First-principles data

## Rh2Cu5 (space group C2/c), (100) surface, 11.4 Å film
HSEsol results
computed energy gap: 0.00 eV

## Nb4O5 (space group #137), Sn_Nb defect, 1 in 16
mBEEF results
remark: doubtful: a missing or small moment may come from starting with too little spin, or none
mean density of states in a window of roughly ±0.4 eV centred on E_F: 0.287 states/eV per atom

## YScO3 (space group Pnma), (001) surface, 8.1 Å film
HSE12 results
CBM depth below vacuum: 1.64 eV

## Cs2SnBr2Cl2I2 (space group Fmmm)
SCAN+rVV10 results
remark: doubtful: it includes the strain energy of another functional's geometry
formation energy from the elements: -1.55 eV/atom

## FeNiAs (space group P-62m)
r2SCAN results
remark: not the ground state
mean density of states in a window of roughly ±0.4 eV centred on E_F: 0.604 states/eV per atom
spin polarisation in the vicinity of the Fermi level: -27.23 %
largest local spin magnetic moment μ_spin: 2.878 μB

## NiTa2O6 (space group P42/mnm), Mn substituting for Ta, 1 in 8
HSE06 results
remark: doubtful: it includes the strain energy of another functional's geometry
energy of substitution: 7.38 eV

## In5AlAs5Sb (space group P3m1), neutral In interstitial, 36-atom cell, from the pure elements
OFR2 results
remark: doubtful: it includes the strain energy of another functional's geometry
energy of formation: 2.04 eV

## La2Zn2CdGa2 (space group #12)
PBEsol results
formation energy from the elements: -0.48 eV/atom